- LaMn₂Si₂ (I4/mmm): LDA, by a search for non-collinear orders net moment with spins free to turn 3.12 μB per formula unit
- HfZn₂ (P6/mmm): r2SCAN magnetic moment 0.00 μB/atom
- MoNi₂O₆ (P1): r2SCAN+U calculated band gap 0.00 eV
- AgO₂Ti (C2/m): r2SCAN+U (remark: the magnetic order is undecided) magnetic moment 0.01 μB/atom
- C₂Ta₂Zr (R3̄m), treated as non-magnetic: r2SCAN formation energy -0.83 eV/atom
- Al₂As₄BeGe₂ (P4̄): r2SCAN+rVV10 magnetic moment 0.00 μB/atom
- ScNi4P2 (P42/mnm): r2SCAN density 6.75 g/cm³, energy above competing phases -34 meV/atom, cohesive energy 5.05 eV/atom, states at Fermi level 0.67 per eV per atom
- Cu2Hg2SiSe5 (P21212), no spin: r2SCAN+rVV10 calculated band gap 0.10 eV